Calculations on NbMoCo6 in P-6m2 (-1.2% uniaxial strain along [11-20]) with PET-OMat-S (machine-learned potential) yield an energy difference ΔE with respect to the unstrained lattice of 1.702 meV atom⁻¹ and a uniaxial normal stress (compression negative) of -3.848 GPa.